{"compound": "MgCdSn2P4", "space_group": "I-4", "method": "BSE on r2SCAN", "linear dichroism of the P K edge [Mb]": 0.05, "depth of the P K edge's first peak under the conduction band by the Bethe-Salpeter equation [eV]": 0.2}
{"compound": "La3FeO6", "space_group": "Cmc21", "method": "r2SCAN+U", "calculated least direct gap [eV]": 3.64, "calculated band gap with spin-orbit coupling [eV]": 3.19}
{"compound": "Li4FeSi2O7", "space_group": "Cc", "method": "r2SCAN+U, with HSE06's ε∞", "highest vibration at Γ, with the longitudinal shift [cm⁻¹]": 1072}
{"compound": "shirokshinite (KNaMg2Si4O10F2)", "method": "PBEsol", "magnetic moment [μB per atom]": 0.00}
{"compound": "YSb3S6", "space_group": "P2_1/m", "method": "r2SCAN+rVV10", "formation energy [eV per atom]": -0.80}
{"compound": "Ca2FeCrO5", "space_group": "Pnma", "system": "gap: own, wavelength: 248, period: 100, width: 30, height: 150", "method": "Meep, on r2SCAN+U", "wire-grid extinction ratio at 248 nm [dB]": 12.1, "wire-grid transmittance at 248 nm [%]": 61}
{"compound": "CuCoBr4", "space_group": "I-4", "method": "HSE06", "calculated least direct gap [eV]": 1.88}
{"compound": "GdOCl", "space_group": "P4/nmm", "method": "r²SCAN", "formation energy [eV per atom]": -3.38, "lab value": "formation enthalpy -983.7 kJ/mol (tetragonal, 298 K)"}
{"compound": "AgMg2InSe4", "space_group": "Cm", "method": "perturbation theory (r2SCAN)", "electronic permittivity, as AMSET was given it": 5.9}
{"compound": "AgAlSeS", "space_group": "I212121", "system": "start: r²SCAN, carriers: holes", "method": "G0W0@r2SCAN, with spin-orbit coupling where it matters, averaged at 300 K, over all directions", "mean hole mass by G0W0 [mₑ]": 1.30}
{"compound": "Ba3SiO5", "space_group": "I4/mcm", "method": "r2SCAN+rVV10", "calculated least direct gap [eV]": 3.95}
{"compound": "perovskite SrBiO3", "method": "the Bethe-Salpeter equation (on r2SCAN's bands)", "binding energy of the lowest singlet exciton by the Bethe-Salpeter equation [eV]": 0.212, "height of the lowest singlet exciton above the lowest triplet [meV]": 52.7, "best-polarised oscillator strength of the first bright exciton [per nm³]": 5.0, "total oscillator strength of the first bright exciton [per nm³]": 1.68, "separation of the lowest singlet from the first that isn't dark [meV]": 0.000, "height of the first bright exciton above the lowest singlet [meV]": 0.000}